DFT results

Compound & Symmetry & Theory & Result \\
\hline
Na2LiCdF6 & P21/c & r2SCAN & nearest neighbours (Li–F) 1.91 Å; nearest neighbours (Cd–F) 2.09 Å; nearest neighbours (Na–F) 2.28 Å \\
La$_{4}$ScMg$_{3}$ & No. 123 & r2SCAN & nearest neighbours (La–Mg) 3.42 Å; nearest neighbours (La–Sc) 3.47 Å \\
Cu$_{2}$AsO$_{4}$ & No. 2 & r2SCAN+U & nearest neighbours (As–O) 1.65 Å; nearest neighbours (Cu–O) 1.86 Å \\
ScCu$_{9}$Ga$_{2}$ & No. 166 & r2SCAN & nearest neighbours (Cu–Cu) 2.37 Å; nearest neighbours (Cu–Ga) 2.75 Å; nearest neighbours (Sc–Cu) 2.81 Å \\
SrNdAgSe$_{2}$S & No. 63 & r2SCAN+rVV10 & nearest neighbours (Ag–S) 2.57 Å; nearest neighbours (Ag–Se) 2.62 Å; nearest neighbours (Nd–S) 2.89 Å; nearest neighbours (Sr–S) 3.00 Å \\
Ba3Lu2O5Se & P4/mmm & r2SCAN & nearest neighbours (Lu–O) 2.07 Å; nearest neighbours (Ba–O) 2.71 Å; nearest neighbours (Ba–Se) 3.54 Å \\
PdPt6Sn & P4/mmm & r2SCAN & nearest neighbours (Pd–Pt) 2.79 Å; nearest neighbours (Pt–Pt) 2.79 Å; nearest neighbours (Pt–Sn) 2.81 Å \\
Sr$_{2}$PdSi$_{2}$ & No. 12 & r2SCAN & nearest neighbours (Si–Si) 2.32 Å; nearest neighbours (Pd–Si) 2.51 Å; nearest neighbours (Sr–Si) 3.14 Å \\
Mg$_{3}$Rh$_{2}$Ga & No. 227 & r2SCAN & nearest neighbours (Rh–Ga) 2.57 Å; nearest neighbours (Mg–Rh) 2.72 Å \\
Ca$_{3}$Pd$_{2}$Zn$_{4}$ & No. 12 & r2SCAN & nearest neighbours (Pd–Zn) 2.53 Å; nearest neighbours (Ca–Zn) 3.03 Å \\
Cu$_{5}$Zn$_{4}$Ga & No. 123 & r2SCAN & nearest neighbours (Cu–Zn) 2.52 Å; nearest neighbours (Cu–Ga) 2.56 Å \\
La8Cu3O16 & P-1 & r2SCAN & nearest neighbours (Cu–O) 1.80 Å; nearest neighbours (La–O) 2.35 Å \\
ZnCoO(PO$_{4}$) & No. 2 & r2SCAN+U & nearest neighbours (P–O) 1.52 Å; nearest neighbours (Co–O) 1.82 Å; nearest neighbours (Zn–O) 1.93 Å \\
RhIr(BO$_{3}$)$_{2}$ & No. 148 & r2SCAN & nearest neighbours (B–O) 1.37 Å; nearest neighbours (Ir–O) 2.05 Å; nearest neighbours (Rh–O) 2.05 Å \\
Ca$_{3}$In$_{2}$P$_{4}$ & No. 15 & r2SCAN & nearest neighbours (In–P) 2.54 Å; nearest neighbours (Ca–P) 2.86 Å \\
AgVOF$_{4}$ & No. 14 & r2SCAN & nearest neighbours (V–O) 1.59 Å; nearest neighbours (V–F) 1.79 Å; nearest neighbours (Ag–F) 2.34 Å \\